When the (010) surface of orthorhombic NbTa₂CN₂ (space group Amm2) (thickness t = 18.2 Å) is calculated with LDA, the computed bandgap energy is 0.0 eV.
When the (100) surface of TiNbO4 (space group Cmmm) (9.9 Å film) is calculated with PBEsol, the density of states within about 0.2 eV of the Fermi energy is 0.427 states/eV per atom.
We ran rVV10 on a freestanding sheet of rhombohedral GeGaSbTe₄ (space group R3m) (1L) and found that its cleaving energy is 0.5 J/m^2.
When a neutral Se vacancy (site 1 of 3) in Mo2SSe3 (space group P-6m2) (36-atom cell) is calculated with HSE06@PBE, the computed largest eigenvalue gap in the neighborhood of the Fermi level is 0.710 eV and the computed HOMO-LUMO gap is 0.710 eV.
We ran PET-OMat-S+D3(BJ) (machine-learned potential) on AlIn3Se4 (space group P1) and found that its cell volume per atom is 26 Å³/atom.
We ran LDA on monoclinic Cs₂Ge₂I₃Br₃ (space group Cm) and found that its E_f is -1.3 eV per atom.
We ran r2SCAN on a N_{O} center in tetragonal Cu₂SrO₂ (space group I4₁/amd) (12.5% N-doped) and found that its total spin moment per cell is 1 μ_B and its highest spin magnetic moment among all atomic sites is 0.327 μ_B.
We ran WC on a Hᵢ (q = 0) center in tetragonal NbO₂ (space group I4₁/a) (periodic cell with 24 atoms) and found that its computed HOMO-LUMO gap is 0.000 eV.
We ran PBE0@PBE on the (110) surface of zinc-blende GaN (space group F-43m) (6.4 Å film) and found that its computed bandgap energy is 3.5 eV. Experiment gives bulk GaN (sphalerite, F-43m) a band gap of 3.27 eV.
We ran PBE+D3(BJ) on a freestanding sheet of orthorhombic InOCl (space group Pmmn) (1L) (remark: doubtful) and found that its hole conductivity effective mass (directional harmonic mean) is 1.345 m_0.
We ran PBEsol on tetragonal Hf₂CaBaO₆ (space group I4̄2m) and found that its cell volume per atom is 14 Å³/atom.
When monoclinic SnSi₄C₃Ge₂ (space group Cm) is calculated with PBE, the E_f is 0.2 eV per atom.
When the (001) surface of FeSi-type MnSi (thickness t = 6.8 Å) is calculated with PBE, the net magnetization is 0.9 Bohr magnetons per atom.
When an I_{Se} center (site 2 of 7) in monoclinic W₄SSe₇ (space group Pm) (1 in every 14 substituted) is calculated with r2SCAN+rVV10 (remark: doubtful: it includes the strain energy of another functional's geometry), the substitution energy is 2.0 eV.
We ran PBEsol on the (110) surface of HfTiN2 (space group P4/mmm) (4.4 Å film) and found that its E_surf is 1.6 J/m^2.
When a Sb_{Te} center (site 1 of 8) in monoclinic Mo₃WTe₈ (space group Pm) (1 in every 16 substituted) is calculated with vdW-DF2 (remark: doubtful: it includes the strain energy of another functional's geometry), the substitution energy is 1.1 eV.
When the (001) surface of monoclinic TiGeSi (space group C2/c) (thickness t = 10.9 Å) is calculated with PW91 (remark: doubtful: it includes the strain energy of another functional's geometry), the E_surf is 1.7 J/m^2.
We ran PET-OMat-S (machine-learned potential) on triclinic Ga₄In₇AlAs₁₂ (space group P1) and found that its K0 is 52 GPa.
We ran LAK on In substituting for Al (next to 8 Al, 2 Ti and 2 W) in TiWAl6 (space group C2/m) (1 in 18) and found that its density of states within about 0.4 eV of the Fermi energy is 0.236 states/eV per atom.
When a neutral Te vacancy (site 2 of 4) in WSeTe (space group Cm) (24-atom cell, from the pure elements) is calculated with r2SCAN+rVV10 (remark: doubtful: it includes the strain energy of another functional's geometry), the formation energy E_f is 3.3 eV.
We ran PET-OMat-S+D3(BJ) (machine-learned potential) on orthorhombic BiSbS₂I₂ (space group Pmc2₁) and found that its E_f is -0.6 eV per atom.
When a freestanding sheet of α-SnO (1L) is calculated with revPBE+D3, the ionization energy is 5.1 eV. Measurements on SnO (P4/nmm) find an ionisation energy of 4.65 eV (film, p-type, measured in air, photoelectron spectroscopy in air).
We ran r2SCAN+D3(BJ) on the (110) surface of tetragonal KCsF₂ (space group P4/mmm) (thickness t = 5.7 Å) (remark: doubtful: it includes the strain energy of another functional's geometry) and found that its E_surf is 0.2 J/m^2.
When the (101̄0) surface of trigonal ZnCu₅ (space group P3̄m1) (thickness t = 8.8 Å) is calculated with BLYP, the E_vac − EF is 4.0 eV.
We ran PBE+D3(BJ) on orthorhombic Cu₂TeS₂Se₂ (space group Fmm2) and found that its unit cell dimension a is 7.605 Å, its lattice parameter b is 7.752 Å, its lattice parameter c is 10.81 Å, its density ρ is 4.971 g/cm3, its ⟨dNN⟩ is 2.377 Å and its mean spacing of neighbouring layers is 5.403 Å.
We ran mBJ on a Pb_{Li} center (next to 8 Li) in cubic Li₃Sb (4.17% Pb-doped) and found that its computed largest eigenvalue gap in the neighborhood of the Fermi level is 0.978 eV and its computed HOMO-LUMO gap is 0.000 eV. As measured, undoped Li3Sb (β, Fm-3m) has a band gap of 1.25 eV.
We ran PBEsol on a (11-20) film of K2PtC2 (about 10 Å thick (on the ordered crystal's own axes), with Rb for the outermost K) and found that its ionization energy is 2.1 eV.
We ran r2SCAN on Ta substituting for Zr in C15 ZrV2 (space group Fd-3m) (1 in 8) and found that its unit cell dimension a is 7.311 Å, its ⟨d⟩ from the doped site to its 16 NNs is 3.008 Å and its relative change in volume per atom is -0.997 %.
When the (110) surface of orthorhombic Mg₂Na₂SbAs (space group Pmma) (thickness t = 9.0 Å) is calculated with HSE06, the conduction band minimum below the vacuum level is 2.9 eV.
When a Ti_{Nb} center in trigonal NbTa₂C₃ (space group P3̄m1) (1 in every 4 substituted) is calculated with PET-MAD-S 1.6 (machine-learned potential), the substitution energy is -1.0 eV.
We ran PBEsol on a (110) thin film of LaAg₂Mg (~10 Å thick, indexed on the ordered crystal's axes, outermost La replaced by Y) and found that its E_vac − EF is 3.3 eV.
When orthorhombic PbMg₂BaSb (space group Pmm2) is calculated with PW91 (remark: doubtful: it includes the strain energy of another functional's geometry), the ΔE_mix vs. P4/nmm BaMg₂Pb₂ and P4/nmm BaMg₂Sb₂ is -11.57 meV/atom.